We ran r2SCAN on monoclinic Tl2HfSi2O7 in P2_1/m and found that its energy offset between the first and second valence bands is 0.00 eV.
When monoclinic AgBO2 in C2/c is calculated with r²SCAN+rVV10, the energy offset between the first and second valence bands is 0.65 eV.
We ran r²SCAN+rVV10 on monoclinic rubidium sodium silver antimonide RbNa3Ag2Sb2 in Pm and found that its energy offset between the first and second valence bands is 0.07 eV.
We ran r²SCAN+rVV10 on monoclinic strontium calcium lead selenide Sr2CaPbSe4 in P2/m and found that its energy offset between the first and second valence bands is 0.53 eV.
We ran r2SCAN on tetragonal CsH4F5 in I4_1/a and found that its energy offset between the first and second valence bands is 0.00 eV.
When monoclinic RbPaOSe2 in P2_1/m is calculated with r²SCAN+rVV10, the energy offset between the first and second valence bands is 0.01 eV.
When rhombohedral Ag2TeBr6 in R-3 is calculated with r²SCAN+rVV10, the energy offset between the first and second valence bands is 0.00 eV.
We ran r²SCAN+rVV10 on FrCl in Pm-3m and found that its energy offset between the first and second valence bands is 0.00 eV.
When monoclinic Na2In2Te3Se in C2 is calculated with r²SCAN+rVV10, the energy offset between the first and second valence bands is 0.34 eV.
We ran r²SCAN+rVV10 on Rb4TlCl5 in I4/m and found that its energy offset between the first and second valence bands is 1.08 eV.
We ran r²SCAN+rVV10 on monoclinic C12H22Br2 in C2/c and found that its energy offset between the first and second valence bands is 0.25 eV.
When rhombohedral sodium thallium gallium fluoride Na2TlGaF6 in R3 is calculated with r2SCAN, the energy offset between the first and second valence bands is 1.51 eV.
When monoclinic lithium dysprosium erbium telluride Li3DyEr2Te6 in C2/m is calculated with r²SCAN+rVV10, the energy offset between the first and second valence bands is 0.00 eV.
When monoclinic HgHfGeO5 in C2/c is calculated with r2SCAN, the energy offset between the first and second valence bands is 0.00 eV.
When ZnTiSb(PO4)3 in R3c is calculated with r2SCAN, the energy offset between the first and second valence bands is 0.22 eV.
We ran r²SCAN+rVV10 on MgSbSe2Br in C2/m and found that its energy offset between the first and second valence bands is 0.08 eV.